First-principles data

With HSE06 hybrid DFT, we obtain for CrRbF$_3$ (C2/m, No. 12) a density of 3.457 g/cm³, a mean distance to the nearest neighbour of 2.125 Å, a lattice constant a of 10.78 Å, a lattice constant b of 6.003 Å, a lattice constant c of 5.857 Å and a β of the conventional cell of 99.49 °.

Calculations on Mn$_2$LaSi$_2$C (P4/mmm, No. 123) ((001)-layered antiferromagnetic order) with r2SCAN meta-GGA yield a magnetic moment of 0.0 μB per atom.

With PBEsol+DMFT, we obtain for MnFePtNi5 (Amm2) a largest lasting moment of a d shell in the paramagnet of 3.519 μB and a largest instantaneous moment of a d shell of 3.686 μB.

With r2SCAN meta-GGA, we obtain for AlCrAc$_2$O$_6$ (P4/mmm, No. 123) (remark: not the ground state) an elastic constant C33 of 360.4 GPa, an elastic constant C44 of 136.1 GPa, a largest spin moment on one atom of 2.487 μB, a Poisson's ratio (Hill average) of 0.234, a longitudinal speed of sound in a polycrystal of 6.491 km/s and a transverse speed of sound in a polycrystal of 3.823 km/s.